Electrons in the conduction band of TaCoGe in Pnma was studied in r²SCAN with spin–orbit coupling (remark: The undoped crystal's own electrons and holes change the coefficient by 10 μV/K or more up to 10²¹ per cm³ at 300 K, up to 10²¹ at 600 K and up to 10²¹ at 900 K, and the second set's often at heavier doping and lower temperature too. Those values, of which some even have their sign reversed, hang on the overlap, and on giving electrons and holes the same relaxation time. HSE06 gives these bands no gap), where its Seebeck coefficient at 600 K (doping 1e+18 per cm³) equals -9 μV/K, its Seebeck coefficient at 600 K (doping 1e+19 per cm³) equals -9 μV/K, its Seebeck coefficient at 600 K (doping 1e+20 per cm³) equals -12 μV/K and its Seebeck coefficient at 600 K (doping 1e+21 per cm³) equals -37 μV/K. Li8N2Se in I41md was studied in r²SCAN, where its highest polar longitudinal frequency equals 713 cm-1. ordered Zr<sub>0.75</sub>Ti<sub>0.25</sub>S<sub>2</sub> in R-3m was studied in r²SCAN with spin–orbit coupling (remark: The undoped crystal's own electrons and holes change the coefficient by 10 μV/K or more up to 10¹⁸ per cm³ at 600 K and up to 10¹⁹ at 900 K, and the second set's often at heavier doping and lower temperature too. Those values hang on the gap, and on giving electrons and holes the same relaxation time. r2SCAN usually makes a gap too narrow. HSE06 gives these bands a gap of 1.28 eV), where its undoped carriers of each sign (600 K) equals 8.8e+16 per cm³ and its undoped carriers of each sign (900 K) equals 2.2e+18 per cm³. RbCr<sub>3</sub>S<sub>3</sub> in P6<sub>3</sub>/m (T = 600 K) was studied in r²SCAN, where its frequency below which heat is carried (50%) equals 87 cm-1 and its frequency below which heat is carried (90%) equals 196 cm-1. Within r²SCAN+U, CuFeV<sub>4</sub>O<sub>12</sub> in C2 is found to have a switching barrier upper bound of 78.3 meV/atom. In2SnTe4 in I-4 was studied in r²SCAN with spin–orbit coupling (remark: The undoped crystal's own electrons and holes change the coefficient by 10 μV/K or more up to 10¹⁹ per cm³ at 600 K and up to 10¹⁹ at 900 K, and the second set's often at heavier doping and lower temperature too. Those values, of which some even have their sign reversed, hang on the gap, and on giving electrons and holes the same relaxation time. r2SCAN usually makes a gap too narrow. HSE06 gives these bands a gap of 0.66 eV), where its undoped Seebeck coefficient with scattering by density of states (300 K) equals -696 μV/K, its undoped Seebeck coefficient with scattering by density of states (600 K) equals -366 μV/K and its undoped Seebeck coefficient with scattering by density of states (900 K) equals -249 μV/K. WMo<sub>3</sub>Te<sub>4</sub>S<sub>4</sub> in P-6m2 (T = 300 K) was studied in r²SCAN+rVV10, where its cubic forces at classical thermal displacements percent of harmonic equals 13, its four phonon percent of heat carrying phonons scattering equals 4 and its tunnelling percent of conductivity equals 0.00. Within r²SCAN, ordered In<sub>0.5</sub>Ga<sub>0.5</sub>N in I-42d is found to have a largest longitudinal e of 0.62 C/m², a largest longitudinal d of 2.7 pC/N, a largest shear d of 5.2 pC/N, a size of hydrostatic d of 0.0 pC/N, a largest longitudinal g of 24.7 mV m/N and a largest thickness coupling k2 of 1.1 %. CaSeO3 in Pnma was studied in r²SCAN, where its rms displacement along one axis at 0 K (Ca) equals 0.049 Å, its rms displacement along one axis at 0 K (Se) equals 0.039 Å and its rms displacement along one axis at 0 K (O) equals 0.062 Å. Within r²SCAN and r²SCAN+rVV10, WMoTe2Se2 in P-6m2 is found to have an electronic permittivity of 14.0, an ionic permittivity of 0.68, a refractive index of 3.74, a birefringence of 1.434, a reflectance below the gap of 0.334 and an electronic polarisability of 26.8 Å³ per formula unit. Within HSE06 with spin–orbit coupling, electrons in K2AuP in Cmcm is found to have a Seebeck coefficient at 300 K (doping 1e+18 per cm³) of -378 μV/K, a Seebeck coefficient at 300 K (doping 1e+19 per cm³) of -191 μV/K and a Seebeck coefficient at 300 K (doping 1e+20 per cm³) of -61 μV/K. Ba<sub>2</sub>HfTe<sub>2</sub>S<sub>2</sub> in I4/mmm (T = 300 K) was studied in r²SCAN+rVV10, where its median speed (heat carriers along the worst direction) equals 1.6 km/s and its median lifetime (heat carriers along the worst direction) equals 23 ps.